DFT results

We ran DFT (PBE) on CeB8 in R-3m and found that its computed band gap is 0.00 eV. We ran hybrid DFT (HSE06) on NaSi2BO6 in C2 and found that its computed band gap is 6.87 eV. When DyNiSn in Pnma is calculated with DFT (r2SCAN) (remark: 4f levels left out), the computed band gap is 0.00 eV. We ran DFT (PBE) on La2Cd3Pb3 in Pmmm and found that its computed band gap is 0.00 eV. When AuAlSiTe4 in C2 is calculated with hybrid DFT (HSE06), the computed band gap is 1.00 eV. When Rb3Lu(PO4)2 (rubidium lutetium double phosphate) in P-3m1 is calculated with hybrid DFT (HSE06), the computed band gap is 6.44 eV. We ran HSEsol on KScP2S7 in C2 and found that its computed band gap is 3.12 eV. When TiNF (titanium nitride fluoride) in Pbcm is calculated with hybrid DFT (HSE06), the computed band gap is 2.10 eV.